[LAK on r2SCAN geometries] amorphous GaZnO_x (Ga/Zn = 5/1), Zn atom (bonded to 4 O at 1.96 to 2.07 Å), pristine, quenched model 8 (remark: such values missed their lab check; a learned potential made the glass; the sign means little, as η is near 1): quadrupole coupling C_Q of ⁶⁷Zn = 18.0 MHz
[LAK on r2SCAN geometries] amorphous GaZnO_x (Ga/Zn = 1/1), Zn atom (bonded to 4 O at 1.92 to 2.02 Å) (the lower in coupling of 2 such), pristine, quenched model 4 (remark: such values missed their lab check; a learned potential made the glass): quadrupole coupling C_Q of ⁶⁷Zn = -20.1 MHz
[r2SCAN] amorphous Ga-Zn oxide (Ga:Zn = 1:2), Zn atom (bonded to 4 O; 3.36 Å from the defect) (the higher in coupling of 2 such) at an O vacancy holding one H (charge +1; as H on metal; the missing O was bonded to 1 Ga and 3 Zn; nearest metals Ga at 1.7 Å, Zn at 2.2 Å, Zn at 2.3 Å, Zn at 2.6 Å and Zn at 3.4 Å) (remark: such values missed their lab check; a learned potential made the glass): quadrupole coupling C_Q of ⁶⁷Zn = 22.0 MHz, field-gradient asymmetry η = 0.39
[LAK on r2SCAN geometries] amorphous InZnO_x (In/Zn = 2/1), Zn atom (bonded to 4 O; 3.17 Å from the defect) at an O vacancy holding two H (charge +2; as one H on metal and a hydroxyl; the missing O was bonded to 4 In; nearest metals In at 2.1 Å, In at 2.3 Å, In at 2.3 Å, In at 2.7 Å and Zn at 3.7 Å) (remark: such values missed their lab check; a learned potential made the glass): quadrupole coupling C_Q of ⁶⁷Zn = 28.0 MHz
[r2SCAN with semicore states] a-In–Ga–Zn–O with cation ratio In:Ga:Zn = 2:1:2, Zn atom (bonded to 4 O at 1.95 to 2.07 Å), pristine, quenched model 6 (remark: such values missed their lab check; a learned potential made the glass): quadrupole coupling C_Q of ⁶⁷Zn = 14.1 MHz
[LAK on r2SCAN geometries] a-In–Ga–Zn–O with cation ratio In:Ga:Zn = 4:2:3, Zn atom (bonded to 4 O; 3.64 Å from the defect) at an O vacancy with one H 3.4 Å away (charge -1; as H on metal; the missing O was bonded to 1 In, 1 Ga and 2 Zn; the metals nearest to the vacant site are In at 1.4 Å, In at 2.1 Å, In at 2.1 Å, Zn at 3.0 Å and Ga at 3.4 Å) (remark: such values missed their lab check; a learned potential made the glass; metals trap two of the electrons, and in HSE06 such forms are almost never as stable as charge +1; the sign means little, as η is near 1): quadrupole coupling C_Q of ⁶⁷Zn = 23.7 MHz
[r2SCAN] a-In–Ga–Zn–O with cation ratio In:Ga:Zn = 1:3:2, Zn atom (bonded to 4 O; 3.36 Å from the defect) at interstitial H (charge -1; as H on metal; nearest metals Zn at 1.8 Å, In at 2.0 Å, Zn at 2.6 Å, Ga at 2.8 Å and Ga at 2.9 Å) (remark: such values missed their lab check; a learned potential made the glass; usually not the lowest form at this charge): quadrupole coupling C_Q of ⁶⁷Zn = 50.9 MHz, field-gradient asymmetry η = 0.06
[LAK on r2SCAN geometries] amorphous GaZnO_x (Ga/Zn = 1/5), Zn atom (with a share of the trapped electrons; neighbours O at 2.02, 2.03 and 2.24 Å; nearest metal Zn at 2.45 Å; 3.75 Å from the defect) at interstitial H (charge -1; as a hydroxyl; nearest metals Ga at 2.4 Å, Zn at 2.6 Å, Zn at 2.7 Å, Zn at 2.8 Å and Zn at 2.8 Å) (remark: such values missed their lab check; a learned potential made the glass; metals trap two of the electrons, and in HSE06 such forms are almost never as stable as charge +1; includes a lasting rearrangement of the glass): quadrupole coupling C_Q of ⁶⁷Zn = 22.0 MHz, field-gradient asymmetry η = 0.55
[r2SCAN] amorphous InZnO_x (In/Zn = 1/2), Zn atom (bonded to 4 O; 2.92 Å from the defect) at an O vacancy holding one H (charge -1; as H on metal; the missing O was bonded to 4 Zn; nearest metals Zn at 1.7 Å, Zn at 1.7 Å, Zn at 1.9 Å, Zn at 2.3 Å and Zn at 3.2 Å) (remark: such values missed their lab check; a learned potential made the glass; it may ionize in a larger cell; metals trap two of the electrons, and in HSE06 such forms are almost never as stable as charge +1): quadrupole coupling C_Q of ⁶⁷Zn = 29.7 MHz, field-gradient asymmetry η = 0.54
[LAK on r2SCAN geometries] amorphous InZnO_x (In/Zn = 1/5), Zn atom (bonded to 4 O; to 5 O without the defect; 3.19 Å from the defect) at an O vacancy (charge 0; the missing O was bonded to 1 In and 3 Zn; nearest metals Zn at 1.7 Å, In at 1.8 Å, Zn at 2.1 Å, Zn at 2.2 Å and Zn at 3.2 Å) (remark: such values missed their lab check; a learned potential made the glass; includes a lasting rearrangement of the glass): quadrupole coupling C_Q of ⁶⁷Zn = 48.1 MHz
[HSE06 on r2SCAN geometries] a-In–Ga–Zn–O with cation ratio In:Ga:Zn = 1:3:6, Zn atom (bonded to 5 O; 3.48 Å from the defect) at interstitial H (charge +1; as a hydroxyl; nearest metals Ga at 2.5 Å, Zn at 2.6 Å, In at 3.0 Å, Zn at 3.0 Å and Zn at 3.1 Å) (remark: such values missed their lab check; a learned potential made the glass): quadrupole coupling C_Q of ⁶⁷Zn = 18.8 MHz
[r2SCAN] a-InGaZnO4, Zn atom (bonded to 5 O; 3.48 Å from the defect) at an O vacancy holding one H (charge -1; as H on metal; the missing O was bonded to 1 In, 2 Ga and 1 Zn; nearest metals Zn at 1.9 Å, Ga at 1.9 Å, In at 2.5 Å, Ga at 2.9 Å and Ga at 3.1 Å) (remark: such values missed their lab check; a learned potential made the glass; it may ionize in a larger cell; metals trap two of the electrons, and in HSE06 such forms are almost never as stable as charge +1; includes a lasting rearrangement of the glass): quadrupole coupling C_Q of ⁶⁷Zn = 22.0 MHz, field-gradient asymmetry η = 0.30
[LAK on r2SCAN geometries] amorphous In-Zn oxide (In:Zn = 1:3), Zn atom (bonded to 4 O; 3.54 Å from the defect) at an O vacancy holding one H (charge -1; as H on metal; the missing O was bonded to 1 In and 3 Zn; nearest metals Zn at 1.3 Å, In at 2.0 Å, Zn at 2.1 Å, Zn at 2.3 Å and Zn at 3.1 Å) (remark: such values missed their lab check; a learned potential made the glass; it may ionize in a larger cell; metals trap two of the electrons, and in HSE06 such forms are almost never as stable as charge +1): quadrupole coupling C_Q of ⁶⁷Zn = 17.6 MHz
[HSE06 on r2SCAN geometries] a-In–Ga–Zn–O with cation ratio In:Ga:Zn = 10:1:1, Zn atom (bonded to 4 O; to 5 O without the defect; 2.41 Å from the defect) at an O vacancy with one H 2.1 Å away (charge -1; as H on metal; the missing O was bonded to 3 In and 1 Zn; the metals nearest to the vacant site are In at 1.6 Å, In at 1.8 Å, Zn at 2.4 Å, In at 2.8 Å and In at 3.5 Å) (remark: such values missed their lab check; a learned potential made the glass; it may ionize in a larger cell; metals trap two of the electrons, and in HSE06 such forms are almost never as stable as charge +1): quadrupole coupling C_Q of ⁶⁷Zn = 25.0 MHz
[HSE06 on r2SCAN geometries] a-In–Ga–Zn–O with cation ratio In:Ga:Zn = 2:1:3, Zn atom (neighbours O at 1.91, 1.92, 2.11 and 2.13 Å; nearest metal Ga at 2.88 Å; 3.93 Å from the defect) at an O vacancy (charge +2; the missing O was bonded to 1 In, 1 Ga and 2 Zn; nearest metals Zn at 2.2 Å, Ga at 2.3 Å, Zn at 2.4 Å, In at 2.6 Å and Zn at 3.4 Å) (remark: such values missed their lab check; a learned potential made the glass): quadrupole coupling C_Q of ⁶⁷Zn = 32.1 MHz, field-gradient asymmetry η = 0.59
[LAK on r2SCAN geometries] a-In–Ga–Zn–O with cation ratio In:Ga:Zn = 1:4:1, Zn atom (bonded to 5 O; to 4 O without the defect; 3.08 Å from the defect) at an O vacancy with one H 2.6 Å away (charge -1; as H on metal; the missing O was bonded to 1 In and 2 Ga; the metals nearest to the vacant site are Ga at 1.4 Å, In at 1.9 Å, Ga at 2.1 Å, Zn at 3.1 Å and Ga at 3.4 Å) (remark: such values missed their lab check; a learned potential made the glass; metals trap two of the electrons, and in HSE06 such forms are almost never as stable as charge +1): quadrupole coupling C_Q of ⁶⁷Zn = 15.8 MHz